* HfO<sub>2</sub>/SiO<sub>2</sub>/Si<sub>0.75</sub>Ge<sub>0.25</sub>(001) (channel strained to Si), Si dangling bond (backed by one Ge, one O and one Si) with Sb in place of the Si (charge 0; 0.3 Å into the Si0.75Ge0.25 from the Si0.75Ge0.25/SiO2 interface at the channel's upper face; nearest its centre are Sb at 0.0 Å, O at 2.0 Å and Si at 2.6 Å) in a stack: PBEsol on HSE06 geometries (remark: atoms' shifts narrowly missed their lab check; one small model of the interface; the alloy is an ordered stand-in) defect-induced initial-state O 1s CLS of a single atom at 2.0 Å from the centre of the defect -0.46 eV, defect-induced initial-state Si 2p CLS of a single atom at 2.6 Å from the centre of the defect 0.14 eV, defect-induced initial-state Ge 2p CLS of a single atom at 2.6 Å from the centre of the defect 0.10 eV, defect-induced initial-state O 1s CLS of a single atom at 3.0 Å from the centre of the defect 0.10 eV, defect-induced initial-state O 1s CLS of a single atom at 3.2 Å from the centre of the defect 0.06 eV, defect-induced Si 2p XPS binding energy shift in the initial-state approximation for the one atom of the lower-valued of 2 types located 3.5 Å from the center of the defect -0.23 eV
* SiO2 on 4H-SiC(1-100), interstitial C (charge 0; 1.1 Å into the amorphous SiO2 from the interface; nearest its centre are C at 0.0 Å, O at 1.3 Å and O at 1.3 Å) in a stack: PBEsol on HSE06 geometries (remark: atoms' shifts narrowly missed their lab check; one small model of the interface) defect-induced initial-state O 1s CLS of a single atom at 3.4 Å from the centre of the defect 0.12 eV, defect-induced initial-state Si 2p CLS of a single atom at 3.4 Å from the centre of the defect 0.29 eV, defect-induced initial-state Si 2p CLS of a single atom at 3.5 Å from the centre of the defect -0.22 eV, defect-induced initial-state O 1s CLS of a single atom at 3.6 Å from the centre of the defect 0.20 eV
* orthorhombic Hf0.5Zr0.5O2(100) on amorphous SiO2, O vacancy with 2 Al in place of Zr and Hf beside it (charge 0; 1.2 Å into the orthorhombic Hf0.5Zr0.5O2 from the interface; nearest its centre are O at 1.9 Å, O at 1.9 Å and Al at 2.0 Å) in a stack: PBEsol on HSE06 geometries (remark: atoms' shifts narrowly missed their lab check; one small model of the interface; the alloy is an ordered stand-in) defect-induced O 1s XPS binding energy shift in the initial-state approximation for the one atom of the lower-valued of 2 types located 1.9 Å from the center of the defect -0.08 eV, initial-state O 1s core-level shift (CLS) in binding energy due to the defect for a single atom at 1.9 Å from its centre (higher in value of 2 inequivalent sites there) 0.27 eV, defect-induced O 1s XPS binding energy shift in the initial-state approximation for the one atom of the lower-valued of 2 types located 2.4 Å from the center of the defect -0.23 eV, initial-state O 1s core-level shift (CLS) in binding energy due to the defect for a single atom at 2.4 Å from its centre (higher in value of 2 inequivalent sites there) -0.04 eV, defect-induced initial-state O 1s CLS of a single atom at 2.8 Å from the centre of the defect 0.00 eV, defect-induced initial-state O 1s CLS of a single atom at 3.0 Å from the centre of the defect -0.10 eV
* Si<sub>4</sub>O<sub>5</sub>N<sub>2</sub> on (001)-oriented Si, Si dangling bond (backed by three Si, a model of the Pb1 centre) with added O (charge -1; 0.2 Å into the Si from the interface; nearest its centre are O at 0.8 Å, Si at 0.8 Å and Si at 2.4 Å) in a stack: PBEsol on HSE06 geometries (remark: atoms' shifts narrowly missed their lab check; one small model of the interface) defect-induced initial-state O 1s CLS of a single atom at 3.1 Å from the centre of the defect -0.68 eV, defect-induced initial-state O 1s CLS of a single atom at 3.2 Å from the centre of the defect -1.02 eV, defect-induced initial-state O 1s CLS of a single atom at 3.3 Å from the centre of the defect -0.33 eV, defect-induced initial-state Si 2p CLS of a single atom at 3.5 Å from the centre of the defect -0.65 eV, defect-induced O 1s XPS binding energy shift in the initial-state approximation for the one atom of the lower-valued of 2 types located 3.7 Å from the center of the defect -0.40 eV, initial-state O 1s core-level shift (CLS) in binding energy due to the defect for a single atom at 3.7 Å from its centre (higher in value of 2 inequivalent sites there) -0.29 eV